Computed values

[DFT-PBE] KAg2As4 [I4/mmm]: volume per atom = 27.3 Å³ per atom
[DFT (r2SCAN)] CaPtGe [P2_13, cubic]: calculated bandgap = 0.00 eV
[DFT (r2SCAN)] KCrSbO6 [P2/c]: theoretical density = 3.58 g/cm³, ΔE vs. competing phases = 36 meV per atom, cohesive energy (E_coh) = 4.43 eV per atom
[DFT (r2SCAN)] Mg2Cu3Zn [R-3m, rhombohedral]: theoretical density = 5.84 g/cm³, ΔE vs. competing phases = -6 meV per atom, cohesive energy (E_coh) = 2.94 eV per atom, total density of states (TDOS) at EF = 0.36 per eV per atom